## 4H-SiC, arsenic–phosphorus complex (AsSi–PSi), 4H polytype, charge 0, Cs symmetry, local vibrational mode: the highest of 2, mainly a stretch of C-P
r2SCAN meta-GGA results
remark: the structure may be metastable in r2SCAN
mode KE fraction on one C (1.68 Å from defect P): 0.79
fractional contribution of the defect's phosphorus atom to the kinetic energy of the mode: 0.14

## wurtzite ZnO in #186, indium–nitrogen complex (InZn–NO), charge 0, C3v symmetry, local vibrational mode: the highest of 2, mainly a stretch of In-N
r2SCAN meta-GGA results
fractional contribution of the defect's nitrogen atom to the kinetic energy of the mode: 0.87
fraction of the mode's kinetic energy on one In atom 2.05 Å from the defect N atom: 0.05
angle of the mode eigenvector to the crystallographic c axis at the defect's nitrogen atom: 2 °

## hexagonal La2O3 in #164, hafnium–hydrogen complex (Hf(La)–H(i)), charge 0, at a 4-fold site of O, Cs symmetry, local vibrational mode: the highest of 5
r2SCAN meta-GGA results
fractional contribution of the defect's hydrogen atom to the kinetic energy of the mode: 0.97
angle of the mode eigenvector to the crystallographic c axis at the defect's hydrogen atom: 90 °

## wurtzite GaN, aluminum–silicon complex (AlGa–SiGa), charge +1, Cs symmetry, local vibrational mode: the 6th highest of 9 found about its light atoms, in a phonon gap
r2SCAN meta-GGA results
remark: further local modes may be missing
fractional contribution to the mode's kinetic energy from the 3rd largest contributor of 3 nitrogen atoms 1.78 Å from the defect's silicon: 0.02
angle of the mode eigenvector to the crystallographic c axis at the defect's silicon atom: 90 °

## diamond-cubic Ge, boron–phosphorus complex (BGe–PGe), at the measured lattice, charge 0, C3v symmetry, local vibrational mode: the 2nd highest of 4, mainly a stretch of P-B
r2SCAN meta-GGA results
fractional contribution of the defect's boron atom to the kinetic energy of the mode: 0.87
fractional contribution of the defect's phosphorus atom to the kinetic energy of the mode: 0.10
vibration angle of the defect's B atom from a ⟨111⟩ direction: 0 °

## cubic BAs, carbon–silicon complex (CAs–SiB), charge 0, C3v symmetry, local vibrational mode: the 3rd highest of 9, mostly of atoms other than the defect's C and Si, 2-fold degenerate, in a phonon gap
r2SCAN meta-GGA results
largest single-atom fractional contribution to the mode kinetic energy among the 3 B neighbors 1.72 Å away from the C of the defect: 0.14
squared amplitude of the normalized mass-weighted eigenvector on a B atom 1.72 Å from the defect C, 2nd largest of 3 such values: 0.13
3rd highest kinetic energy distribution (KED) fraction among the 3 boron atoms 1.72 Å from the defect's carbon: 0.13
modal KE fraction (nearby B, maximum of 5 values): 0.05
fractional contribution of a nearby boron atom to the kinetic energy of the mode (2nd highest of 5 such contributions): 0.04
normalised kinetic energy distribution (KED) weight of the B atom contributing 3rd most to the mode out of 5 nearby: 0.04

## c-In2O3, zirconium–oxygen complex (Zr(In)–O(i)), charge -1, C1 symmetry, local vibrational mode: the highest of 5
r2SCAN meta-GGA results
kinetic energy distribution (KED) fraction for one oxygen atom in the vicinity of the defect: 0.02
vibration angle of the defect's O atom from a ⟨111⟩ direction: 17 °

## HfO2 in Pca21, Si on Hf's site next to a vacancy of O, charge +2, at a 3-fold site of O, C1 symmetry, local vibrational mode: the highest of 2, mainly a stretch of O-Si
r2SCAN meta-GGA results
remark: the structure may be metastable in r2SCAN
fraction of the mode's kinetic energy on one O atom 1.67 Å from the defect Si atom: 0.50
fractional contribution of the defect's silicon atom to the kinetic energy of the mode: 0.27
fraction of the mode's kinetic energy on one O atom 1.70 Å from the defect Si atom: 0.03

## wurtzite AlN in #186, yttrium–nitrogen complex (Y(Al)–N(i)), charge +3, C1 symmetry, local vibrational mode: the highest of 2, mainly a stretch of N-N
r2SCAN meta-GGA results
remark: the structure may be metastable in r2SCAN
fractional contribution of the defect's nitrogen atom to the kinetic energy of the mode: 0.53
fractional contribution to the kinetic energy of the mode from one nitrogen atom located 1.25 Å from the defect nitrogen: 0.46
angle of the mode eigenvector to the crystallographic c axis at the defect's nitrogen atom: 80 °

## zincblende GaP in #216, oxygen–vacancy complex (OP–VGa), charge 0, C3v symmetry, local vibrational mode: the highest of 2, 2-fold degenerate
r2SCAN meta-GGA results
fractional contribution of the defect's oxygen atom to the kinetic energy of the mode: 0.86

## zinc-blende InP in F-43m, Be on In's site next to O on P's site, charge +2, Cs symmetry, local vibrational mode: the 3rd highest of 8 found about its light atoms, an asymmetric P-Be-P stretch
r2SCAN meta-GGA results
fractional contribution of the defect's beryllium atom to the kinetic energy of the mode: 0.82
fraction of the mode's kinetic energy on a P atom 2.16 Å from the defect's Be atom (larger fraction of 2 such atoms): 0.09
squared amplitude of the normalised mass-weighted eigenvector on a P atom 2.16 Å from the defect Be, smaller of 2 such values: 0.09
vibration angle of the defect's Be atom from a ⟨110⟩ direction: 0 °